Computed values

| Crystal | Space group | Case | Method | Remark | Result |
|---|---|---|---|---|---|
| bixbyite In2O3 | - | Vac_{In}-N_{O} associate, on the In site with 6 O neighbours at a mean 2.19 Å, net spin 0 μB at charge +2 and 1 μB at charge +1 | r2SCAN | it has rearranged away from the named sites; one charge is never the lowest (negative U); such values missed their lab check | E(q = +2, Req of q = +1) − E(q = +2, Req of q = +2) 1.30 eV; Huang–Rhys S of the final charge state +2 after a vertical transition at the geometry of charge state +1 36; effective phonon energy ħΩ in charge state +2, along the +2/+1 configuration coordinate 33 meV; effective phonon energy ħΩ in charge state +1, along the +2/+1 configuration coordinate 35 meV |
| ZnO | - | point defect Ir_{Zn}, net spin 2 μB at charge +1 and 3 μB at charge 0 | r2SCAN | one charge would lose its carrier to a band; from an extrapolated curve; such values missed their lab check | E(q = 0, Req of q = +1) − E(q = 0, Req of q = 0) 1.58 eV |
| rutile SnO2 | - | point defect Zn_{Sn}, net spin 3 μB at charge +1 and 2 μB at charge 0 | DD-r²SCAN | the same atoms are lower as another defect; such values missed their lab check | E(q = +1, Req of q = 0) − E(q = +1, Req of q = +1) 1.16 eV; Huang–Rhys S of the final charge state +1 after a vertical transition at the geometry of charge state 0 37; effective phonon energy ħΩ in charge state +1, along the +1/0 configuration coordinate 26 meV; E(q = 0, Req of q = +1) − E(q = 0, Req of q = 0) 1.27 eV; Huang–Rhys S of the final charge state 0 after a vertical transition at the geometry of charge state +1 37; effective phonon energy ħΩ in charge state 0, along the +1/0 configuration coordinate 29 meV |
| alpha-quartz SiO2 | - | Li_{i}-C_{O} associate, net spin 2 μB at charge +1 and 1 μB at charge 0, in a metastable form at charge +1 | DD-r²SCAN | the pair isn't bound at some charges; such values missed their lab check | E(q = +1, Req of q = 0) − E(q = +1, Req of q = +1) 1.52 eV; Huang–Rhys S of the final charge state +1 after a vertical transition at the geometry of charge state 0 27; effective phonon energy ħΩ in charge state +1, along the +1/0 configuration coordinate 49 meV; E(q = 0, Req of q = +1) − E(q = 0, Req of q = 0) 1.60 eV; Huang–Rhys S of the final charge state 0 after a vertical transition at the geometry of charge state +1 25; effective phonon energy ħΩ in charge state 0, along the +1/0 configuration coordinate 56 meV |
| AlN | - | Vac_{Al}-C_{N} associate, net spin 0 μB at charge 0 and 1 μB at charge -1, in a metastable form at charge -1 | HSE06 | it has rearranged away from the named sites; one charge is never the lowest (negative U); the same atoms are lower as another defect; such values missed their lab check | E(q = 0, Req of q = -1) − E(q = 0, Req of q = 0) 0.94 eV; Huang–Rhys S of the final charge state 0 after a vertical transition at the geometry of charge state -1 12; effective phonon energy ħΩ in charge state 0, along the 0/-1 configuration coordinate 73 meV; E(q = -1, Req of q = 0) − E(q = -1, Req of q = -1) 0.89 eV; Huang–Rhys S of the final charge state -1 after a vertical transition at the geometry of charge state 0 12; effective phonon energy ħΩ in charge state -1, along the 0/-1 configuration coordinate 70 meV |
| 4H-SiC | P63mc | Be on Si's site next to Cl on C's site, on the hexagonal site of C and the quasi-cubic site of Si, net spin 0 μB at charge +1 and 1 μB at charge 0, in a metastable form at charge +1 | r2SCAN | depends on the cell's size; such values missed their lab check | E(q = +1, Req of q = 0) − E(q = +1, Req of q = +1) 0.70 eV; Huang–Rhys S of the final charge state +1 after a vertical transition at the geometry of charge state 0 13; effective phonon energy ħΩ in charge state +1, along the +1/0 configuration coordinate 52 meV; E(q = 0, Req of q = +1) − E(q = 0, Req of q = 0) 0.44 eV; Huang–Rhys S of the final charge state 0 after a vertical transition at the geometry of charge state +1 8.4; effective phonon energy ħΩ in charge state 0, along the +1/0 configuration coordinate 46 meV |
| cubic diamond (C) | - | Vac_{C}-Be_{C} associate, net spin 2 μB at charge -2 and 1 μB at charge -3 | DD-r²SCAN | an unsure charge correction; such values missed their lab check | E(q = -2, Req of q = -3) − E(q = -2, Req of q = -2) 0.17 eV; Huang–Rhys S of the final charge state -2 after a vertical transition at the geometry of charge state -3 2.6; effective phonon energy ħΩ in charge state -2, along the -2/-3 configuration coordinate 63 meV; E(q = -3, Req of q = -2) − E(q = -3, Req of q = -3) 0.17 eV; Huang–Rhys S of the final charge state -3 after a vertical transition at the geometry of charge state -2 2.8; effective phonon energy ħΩ in charge state -3, along the -2/-3 configuration coordinate 60 meV |
| rutile TiO2 | P4_2/mnm, no. 136 | point defect Ni_{Ti}, net spin 1 μB at charge -1 and 2 μB at charge -2 | DD-r²SCAN | depends on the cell's size; such values missed their lab check | E(q = -1, Req of q = -2) − E(q = -1, Req of q = -1) 0.99 eV; Huang–Rhys S of the final charge state -1 after a vertical transition at the geometry of charge state -2 23; effective phonon energy ħΩ in charge state -1, along the -1/-2 configuration coordinate 36 meV; E(q = -2, Req of q = -1) − E(q = -2, Req of q = -2) 1.15 eV; Huang–Rhys S of the final charge state -2 after a vertical transition at the geometry of charge state -1 27; effective phonon energy ħΩ in charge state -2, along the -1/-2 configuration coordinate 37 meV |
| HfZrO4 | Pc | Mg on Hf's site next to interstitial H, net spin 1 μB at charge 0 and 0 μB at charge -1, in a metastable form at charge -1 | HSE06 | one charge is never the lowest (negative U); from an extrapolated curve; such values missed their lab check | E(q = 0, Req of q = -1) − E(q = 0, Req of q = 0) 1.21 eV; Huang–Rhys S of the final charge state 0 after a vertical transition at the geometry of charge state -1 32 |
| alpha-Al2O3 | R-3c | As on Al's site, net spin 0 μB at charge +2 and 1 μB at charge +1 | DD-r²SCAN | one charge is never the lowest (negative U); such values missed their lab check | E(q = +2, Req of q = +1) − E(q = +2, Req of q = +2) 2.18 eV; Huang–Rhys S of the final charge state +2 after a vertical transition at the geometry of charge state +1 27; effective phonon energy ħΩ in charge state +2, along the +2/+1 configuration coordinate 76 meV; E(q = +1, Req of q = +2) − E(q = +1, Req of q = +1) 2.32 eV; Huang–Rhys S of the final charge state +1 after a vertical transition at the geometry of charge state +2 31; effective phonon energy ħΩ in charge state +1, along the +2/+1 configuration coordinate 71 meV |
| Si | - | Te_{Si}-Ga_{Si} associate, net spin 0 μB at charge +1 and 1 μB at charge 0 | HISS | depends on the cell's size; such values missed their lab check | E(q = +1, Req of q = 0) − E(q = +1, Req of q = +1) 0.02 eV; Huang–Rhys S of the final charge state +1 after a vertical transition at the geometry of charge state 0 1.0; effective phonon energy ħΩ in charge state +1, along the +1/0 configuration coordinate 23 meV; E(q = 0, Req of q = +1) − E(q = 0, Req of q = 0) 0.02 eV; Huang–Rhys S of the final charge state 0 after a vertical transition at the geometry of charge state +1 0.90; effective phonon energy ħΩ in charge state 0, along the +1/0 configuration coordinate 20 meV |
| β-Ga2O3 | - | point defect O_{i}, net spin 0 μB at charge 0 and 1 μB at charge -1, in a metastable form at charge 0 | HSE06 | one charge is never the lowest (negative U); such values missed their lab check | E(q = 0, Req of q = -1) − E(q = 0, Req of q = 0) 2.78 eV |
| zinc-blende SiGe | - | Vac_{Ge}-Vac_{Ge} associate, an ordered alloy, net spin 0 μB at charge 0 and 1 μB at charge -1 | r2SCAN | the same atoms are lower as another defect; the spin is unsure; may be a broken-symmetry spin state; such values missed their lab check | E(q = 0, Req of q = -1) − E(q = 0, Req of q = 0) 0.09 eV; Huang–Rhys S of the final charge state 0 after a vertical transition at the geometry of charge state -1 5.9; effective phonon energy ħΩ in charge state 0, along the 0/-1 configuration coordinate 15 meV; E(q = -1, Req of q = 0) − E(q = -1, Req of q = -1) 0.14 eV; Huang–Rhys S of the final charge state -1 after a vertical transition at the geometry of charge state 0 8.0; effective phonon energy ħΩ in charge state -1, along the 0/-1 configuration coordinate 18 meV |
| monoclinic HfO2 | - | H_{i}-Sn_{Hf} associate, net spin 0 μB at charge -1 and 1 μB at charge -2, in a metastable form at charge -1 | HISS | one charge is never the lowest (negative U); the pair isn't bound at some charges; from an extrapolated curve; such values missed their lab check | E(q = -2, Req of q = -1) − E(q = -2, Req of q = -2) 1.33 eV; Huang–Rhys S of the final charge state -2 after a vertical transition at the geometry of charge state -1 34 |
| A-La2O3 | - | point defect Ge_{La}, net spin 0 μB at charge +1 and 1 μB at charge 0 | DD-r²SCAN | one charge is never the lowest (negative U); from an extrapolated curve; such values missed their lab check | E(q = 0, Req of q = +1) − E(q = 0, Req of q = 0) 1.70 eV; Huang–Rhys S of the final charge state 0 after a vertical transition at the geometry of charge state +1 49 |
| Si2N2O | Cmc2_1, no. 36 | point defect Fe_{Si}, net spin 4 μB at charge 0 and 5 μB at charge -1 | HSE06 | such values missed their lab check | E(q = 0, Req of q = -1) − E(q = 0, Req of q = 0) 0.70 eV; Huang–Rhys S of the final charge state 0 after a vertical transition at the geometry of charge state -1 12; effective phonon energy ħΩ in charge state 0, along the 0/-1 configuration coordinate 43 meV; E(q = -1, Req of q = 0) − E(q = -1, Req of q = -1) 0.85 eV; Huang–Rhys S of the final charge state -1 after a vertical transition at the geometry of charge state 0 15; effective phonon energy ħΩ in charge state -1, along the 0/-1 configuration coordinate 48 meV |